Computed values

Nb0.57Pb0.22Ba0.21O1.855 glass by r²SCAN (remark: a learned potential made the glass) => static dielectric constant 17.950
Hf0.46Si0.3Zr0.15Y0.09O1.955 glass by r²SCAN (remark: a learned potential made the glass) => static dielectric constant 13.497
Si0.58Mg0.42O1.58 glass by r²SCAN (remark: a learned potential made the glass) => static dielectric constant 6.233
Ge0.38As0.23Te0.39 glass by r²SCAN (remark: a learned potential made the glass) => static dielectric constant 24.747
Sr0.38Si0.32Al0.3O1.47 glass by r²SCAN (remark: a learned potential made the glass) => static dielectric constant 8.713
amorphous Si68Al19Zr13 oxide by r²SCAN (remark: a learned potential made the glass) => static dielectric constant 5.320
Ti0.59Si0.41O2 glass by r²SCAN (remark: a learned potential made the glass) => static dielectric constant 11.235
Al0.37Sn0.36Zn0.27O1.545 glass by r²SCAN (remark: a learned potential made the glass) => static dielectric constant 11.751
amorphous La38Al24Hf21Si17 oxide by r²SCAN (remark: a learned potential made the glass) => static dielectric constant 16.683
Al0.57Hf0.24Nb0.19O1.81 glass by r²SCAN (remark: a learned potential made the glass) => static dielectric constant 13.691
Si0.38Ba0.28Pb0.22Te0.12O1.5 glass by r²SCAN (remark: a learned potential made the glass) => static dielectric constant 11.929
Si0.61Al0.23Ge0.16O1.885 glass by r²SCAN (remark: a learned potential made the glass) => static dielectric constant 4.891
aluminum boron oxynitride glass (B/(Al+B) = 0.5, N/(N+O) = 0.23) by r²SCAN (remark: a learned potential made the glass) => static dielectric constant 6.446
In0.41Zn0.31Ga0.28Ox glass by r²SCAN (remark: a learned potential made the glass) => static dielectric constant 14.537
In-Zn-W-O glass (cation ratio In:Zn:W = 51:39:10) by r²SCAN (remark: a learned potential made the glass) => static dielectric constant 16.564
amorphous Al79Si12B9 oxide by r²SCAN (remark: a learned potential made the glass) => static dielectric constant 8.010